tetragonal ordered Ge0.2Si0.8 in I41/a, #88, point defect As_Ge, site fraction 1/8 by PET-MAD-S 1.6 (machine-learned potential) => substitution energy 0.10 eV
orthorhombic ordered BaS0.2Se0.8 in Immm, #71 by PBEsol+D3(BJ) => harmonic mean of the directional hole effective masses 0.422 m_e
hexagonal In-Bi compound InBi (11-20) in P-6m2, #187, slab thickness = 5.1 Å by HSE (remark: doubtful: it includes the strain energy of another functional's geometry) => surface energy σ 0.29 J m⁻²
monoclinic Pb4SSe2Te in P2/m, #10, neutral point defect Te_Pb (next to 1 S, 3 Se and 2 Te), 32-site supercell by GGA-PBEsol => calculated energy of the lowest unoccupied state relative to the highest occupied state 0.000 eV
tetragonal Ta-W-Ru compound Ta4WRu3 in I4/mmm, #139, neutral point defect Vac_Ta, 32-site supercell by r²SCAN-L => density of electronic states g(E) within roughly 0.4 eV on either side of the Fermi level 0.596 states/eV per atom
orthorhombic Ca2MnNi4Ge3 (calcium manganese nickel germanide) in C222, #21, point defect Sr_Ca, site fraction 1/6 by GGA-PBEsol (remark: not the ground state) => substitution energy 0.40 eV
tetragonal Rh-Ag-Zn compound RhAg2Zn5 (100) in I4/mmm, #139, slab thickness = 9.8 Å by PET-MAD-S 1.6 (machine-learned potential) => surface energy σ 1.22 J m⁻²
cubic Mg-Y-Sc-Al compound MgYScAl (110) in F-43m, #216, slab thickness = 7.5 Å by vdW-DF3-opt2 => density of electronic states g(E) within roughly 0.2 eV on either side of the Fermi level 0.897 states/eV per atom
scheelite O4ScV (001), slab thickness = 7.9 Å by r²SCAN+D3(BJ) => E_vac − E_CBM 5.36 eV
tetragonal Cu8P (copper phosphide) in I4/mmm, #139 by SevenNet-0 (machine-learned potential) => bulk modulus 135 GPa
tetragonal Hf-V-Zn compound Hf2VZn (110) in P4/mmm, #123, slab thickness = 11.6 Å by HSE (remark: doubtful: it includes the strain energy of another functional's geometry) => surface energy σ 1.98 J m⁻²
Fe2Co5Si in Pbam, (100) surface, 12.0 Å film by PET-OMat-S (machine-learned potential) => surface energy σ 2.53 J m⁻²
Fe2Co3Ni2 in R3m, (11-20) surface, 4.9 Å film by optPBE-vdW (remark: doubtful: it includes the strain energy of another functional's geometry) => surface energy σ 2.42 J m⁻²
lacunar spinel GaNb4S8, neutral point defect O_i, 26 atoms per supercell, pure elements as reference by SevenNet-0 (machine-learned potential) (remark: doubtful) => formation enthalpy -0.77 eV
trigonal BaBiMg2Sb in P3m1, #156, point defect P_Sb, site fraction 1/9 by vdW-DF-cx (remark: doubtful: it includes the strain energy of another functional's geometry) => substitution energy -0.13 eV
rhombohedral KCuCl2 (potassium copper chloride) in R-3m, #166, (11-20) surface, slab thickness = 9.7 Å by HISS => calculated minimum direct energy gap 5.484 eV
tetragonal Sc-Ta-Al compound ScTa2Al4 in I4/mmm, #139, point defect Zr_Ta, site fraction 1/8 by r²SCAN-L => density of electronic states g(E) within roughly 0.4 eV on either side of the Fermi level 0.504 states/eV per atom
monoclinic O6SbSr2Y in P21/c, #14 by r²SCAN => calculated largest gap near EF 4.790 eV, calculated energy of the lowest unoccupied state relative to the highest occupied state 4.790 eV
tetragonal Ag-Cu compound Ag4Cu in I4/mmm, #139, neutral point defect Ag_Cu, 25-site supercell by HSEsol => density of electronic states g(E) within roughly 0.4 eV on either side of the Fermi level 0.222 states/eV per atom
MoReS2Te2 in Cm by PET-OMat-S (machine-learned potential) (remark: doubtful: it includes the strain energy of another functional's geometry) => ΔHf -0.35 eV atom⁻¹
monoclinic AsGaIn2P2 in Cm, #8 by r²SCAN => electron effective mass m* 0.07 m_e
Co3N in P6322, Fe substituting for Co, 1 in 18 by BEEF-vdW => density of electronic states g(E) within roughly 0.4 eV on either side of the Fermi level 1.204 states/eV per atom, spin polarization P close to the Fermi level -49.06 %, M_tot per cell 17.37 μB, max. atomic spin moment ms 2.122 μB
tetragonal K2Sc2Bi2Se (potassium scandium bismuth selenide) in I4/mmm, #139, neutral point defect Vac_Se, 35 atoms per supercell, pure elements as reference by r²SCAN => formation enthalpy 3.72 eV
Ba3Y4O9 in R3 by HSE => ΔHf -3.35 eV atom⁻¹